formula & symmetry & method & result & lab value \\
\hline
CuGa$_{5}$Se$_{8}$ & P$\bar{4}$2m & Boltzmann equation in r2SCAN & off-diagonal share of the lattice thermal conductivity at 300 K from r2SCAN Boltzmann transport 2.00 %; r2SCAN anisotropy ratio (max/min) of the lattice thermal conductivity κ$_{L}$ at 300 K 1.54; minimum over directions of the r2SCAN lattice thermal conductivity (LTC) at 300 K 4.75 W/(m·K); average frequency-normalised phonon broadening at 300 K at the r2SCAN level 1.0 %; orientation-averaged phonon thermal conductivity at 300 K from r²SCAN Boltzmann transport calculations 6.46 W/(m·K) & - \\
CdAlSbS & R3m & Boltzmann equation in r2SCAN+rVV10 & off-diagonal share of the lattice thermal conductivity at 300 K from r2SCAN Boltzmann transport 0.58 %; max/min LTC anisotropy at 300 K (DFT-r2SCAN + BTE) 1.20; minimum principal component of κ$_{ph}$(300 K) from the BTE at the r²SCAN level 8.82 W/(m·K); mean relative spectral width of the phonon modes at 300 K from Boltzmann transport theory at the r²SCAN level 1.13 %; orientation-averaged phonon thermal conductivity at 300 K from r²SCAN Boltzmann transport calculations 9.98 W/(m·K) & - \\
CuPt-ordered GaAs$_{0.5}$P$_{0.5}$ & - & Boltzmann equation in r2SCAN & off-diagonal share of the lattice thermal conductivity at 300 K from r2SCAN Boltzmann transport 0.22 %; max/min LTC anisotropy at 300 K (DFT-r2SCAN + BTE) 1.10; minimum principal component of κ$_{ph}$(300 K) from the BTE at the r²SCAN level 39.36 W/(m·K); mean relative spectral width of the phonon modes at 300 K from Boltzmann transport theory at the r²SCAN level 0.56 %; κ$_{l}$,avg at T = 300 K (r²SCAN) 42.0 W/(m·K) & GaAs0.5P0.5 (alloy, F-43m): thermal conductivity = 0.14 W/(cm K) (polycrystal, 273 K, Te-, Se- or Si-doped, n = 2-4e18 cm-3) \\
Mg$_{2}$Si$_{5}$N$_{8}$ & Cc & Boltzmann equation in r2SCAN & off-diagonal share of the lattice thermal conductivity at 300 K from r2SCAN Boltzmann transport 8.65 %; max/min LTC anisotropy at 300 K (DFT-r2SCAN + BTE) 1.72; minimum principal component of κ$_{ph}$(300 K) from the BTE at the r²SCAN level 6.82 W/(m·K); mean relative spectral width of the phonon modes at 300 K from Boltzmann transport theory at the r²SCAN level 1.48 %; orientation-averaged phonon thermal conductivity at 300 K from r²SCAN Boltzmann transport calculations 9.07 W/(m·K); isotropically averaged lattice contribution to the thermal conductivity for a crystallite size of 20 nm at 300 K (DFT, r2SCAN) 3.13 W/(m·K) & - \\
LiAlTe2 & I-42d & Boltzmann equation in r2SCAN+rVV10 & off-diagonal share of the lattice thermal conductivity at 300 K from r2SCAN Boltzmann transport 1.52 %; max/min LTC anisotropy at 300 K (DFT-r2SCAN + BTE) 1.35; minimum principal component of κ$_{ph}$(300 K) from the BTE at the r²SCAN level 5.61 W/(m·K); mean relative spectral width of the phonon modes at 300 K from Boltzmann transport theory at the r²SCAN level 1.02 %; orientation-averaged phonon thermal conductivity at 300 K from r²SCAN Boltzmann transport calculations 6.26 W/(m·K) & - \\
Mg$_{2}$HgZnSe$_{4}$ & I$\bar{4}$2m & Boltzmann equation in r2SCAN+rVV10 & off-diagonal share of the lattice thermal conductivity at 300 K from r2SCAN Boltzmann transport 4.13 %; max/min LTC anisotropy at 300 K (DFT-r2SCAN + BTE) 1.20; minimum principal component of κ$_{ph}$(300 K) from the BTE at the r²SCAN level 2.08 W/(m·K); mean relative spectral width of the phonon modes at 300 K from Boltzmann transport theory at the r²SCAN level 2.07 %; orientation-averaged phonon thermal conductivity at 300 K from r²SCAN Boltzmann transport calculations 2.36 W/(m·K) & - \\
ordered MgTe$_{0.5}$Se$_{0.5}$ & R3m & Boltzmann equation in r2SCAN+rVV10 & off-diagonal share of the lattice thermal conductivity at 300 K from r2SCAN Boltzmann transport 0.51 %; max/min LTC anisotropy at 300 K (DFT-r2SCAN + BTE) 1.25; minimum principal component of κ$_{ph}$(300 K) from the BTE at the r²SCAN level 10.34 W/(m·K); mean relative spectral width of the phonon modes at 300 K from Boltzmann transport theory at the r²SCAN level 0.85 %; orientation-averaged phonon thermal conductivity at 300 K from r²SCAN Boltzmann transport calculations 12.09 W/(m·K) & - \\
MnScGaS$_{4}$ & Pnma & Boltzmann equation in r2SCAN & off-diagonal share of the lattice thermal conductivity at 300 K from r2SCAN Boltzmann transport 11.00 %; mean relative spectral width of the phonon modes at 300 K from Boltzmann transport theory at the r²SCAN level 2.60 % & - \\
ordered Mg$_{0.5}$Zn$_{0.5}$Se & P$\bar{4}$m2 & Boltzmann equation in r2SCAN+rVV10 & off-diagonal share of the lattice thermal conductivity at 300 K from r2SCAN Boltzmann transport 0.45 %; max/min LTC anisotropy at 300 K (DFT-r2SCAN + BTE) 1.14; minimum principal component of κ$_{ph}$(300 K) from the BTE at the r²SCAN level 13.97 W/(m·K); mean relative spectral width of the phonon modes at 300 K from Boltzmann transport theory at the r²SCAN level 0.74 %; orientation-averaged phonon thermal conductivity at 300 K from r²SCAN Boltzmann transport calculations 15.25 W/(m·K) & - \\
Cu$_{2}$CdSnTe$_{3}$S & Cm & Boltzmann equation in r2SCAN+rVV10 & off-diagonal share of the lattice thermal conductivity at 300 K from r2SCAN Boltzmann transport 1.81 %; max/min LTC anisotropy at 300 K (DFT-r2SCAN + BTE) 1.33; minimum principal component of κ$_{ph}$(300 K) from the BTE at the r²SCAN level 3.29 W/(m·K); r2SCAN+vdW average phonon linewidth-to-frequency ratio at 300 K 2.1 %; orientation-averaged phonon thermal conductivity at 300 K from r²SCAN Boltzmann transport calculations 3.92 W/(m·K) & - \\
Sr$_{2}$Ga$_{2}$S$_{5}$ & P$\bar{3}$m1 & Boltzmann equation in r2SCAN+rVV10 & off-diagonal share of the lattice thermal conductivity at 300 K from r2SCAN Boltzmann transport 2.50 %; max/min LTC anisotropy at 300 K (DFT-r2SCAN + BTE) 4.95; minimum principal component of κ$_{ph}$(300 K) from the BTE at the r²SCAN level 1.37 W/(m·K); mean relative spectral width of the phonon modes at 300 K from Boltzmann transport theory at the r²SCAN level 2.07 %; mean phonon thermal conductivity κ$_{ph}$ at 300 K from r2SCAN (van der Waals interactions included for layered and chain compounds) 4.96 W/(m·K) & - \\
ilmenite-type LiAsO$_{3}$ & - & Boltzmann equation in r2SCAN+rVV10 & off-diagonal share of the lattice thermal conductivity at 300 K from r2SCAN Boltzmann transport 1.75 %; max/min LTC anisotropy at 300 K (DFT-r2SCAN + BTE) 3.59; minimum principal component of κ$_{ph}$(300 K) from the BTE at the r²SCAN level 8.15 W/(m·K); mean relative spectral width of the phonon modes at 300 K from Boltzmann transport theory at the r²SCAN level 1.39 %; orientation-averaged phonon thermal conductivity at 300 K from r²SCAN Boltzmann transport calculations 22.22 W/(m·K); mean phonon thermal conductivity κ$_{ph}$ at 300 K and 20 nm grain size calculated using r2SCAN with van der Waals corrections 6.85 W/(m·K) & - \\